DFT results

Q: What does r2SCAN give for Cr at the (10-12)[1-210] symmetric tilt grain boundary in hcp Ru (one solute atom per 0.69 nm²) (remark: this method missed its lab check)?
A: The E_seg,min (from a bulk Ru substitutional site, negative if bound) is -0.41 eV.